crystal	symmetry	functional	density of states within about 0.4 eV of the Fermi level [states/eV per atom]
Ga2AlN2As	P3m1	DFT-LDA	0.126
tungsten(IV) sulfide (WS2)	R-3m	DFT-LDA	0.408